DFT results

When CaF2 (space group P42/mnm) (+3.6% biaxial strain in the (001) plane) is calculated with GGA-PBE, the softest optical mode frequency at q = 0 (negative if unstable) is 84.68 cm⁻¹, the mean high-frequency relative permittivity is 2.043, the long-wavelength refractive index n∞ averaged over polarisation directions is 1.429 and the birefringence (ne − no) is 0.031. In experiments on CaF2 (Fm-3m), the size of the birefringence is 0.0025 (evaporated film, from columnar microstructure, optic axis normal to film). In experiments on unstrained CaF2 (Fm-3m), the electronic permittivity is 2.05 and the refractive index is 1.43 (typical value).
When Mg₃MnO₆Zn₂ (space group P3m1, no. 156) is calculated with GGA-PBEsol (remark: not the ground state), the formation energy is -2.01 eV per atom.
When Cd2SeTe (space group R3m) is calculated with r2SCAN+D4, the volume per atom is 31.7 Å3/atom.
We ran GGA-PBE on MgCu2ZnO4 (space group P3m1) and found that its density of states within about 0.2 eV of the Fermi energy is 0.755 states/eV per atom.